DFT results

Calculations on a calcium-on-aluminum substitution adjacent to a zinc-on-aluminum substitution in w-AlN (charge 0, spin 1, about C1 symmetry, nucleus: Al with 4 N at 1.86 to 1.90 Å, 1.9 Å from the atom with the most spin, the higher in isotropic coupling's size of 2 such) with HSE06 (remark: the isotropic part lacks core polarization) yield a principal ²⁷Al hyperfine coupling of smallest magnitude of -13.0 MHz, a ²⁷Al principal hyperfine constant Aii (middle in magnitude) of -14.0 MHz and a largest-magnitude principal component of A(²⁷Al) of -14.3 MHz.
Calculations on a hafnium-on-aluminum substitution adjacent to the hydrogen interstitial in sapphire (Al₂O₃) (charge -1, spin 1/2, about C1 symmetry, nucleus: Al with 6 O at 1.83 to 1.98 Å, 3.66 Å from the atom with the most spin) with HSE06 (remark: the isotropic part lacks core polarization) yield a principal ²⁷Al hyperfine coupling of smallest magnitude of 19.7 MHz, a ²⁷Al principal hyperfine constant Aii (middle in magnitude) of 19.9 MHz and a largest-magnitude principal component of A(²⁷Al) of 22.3 MHz.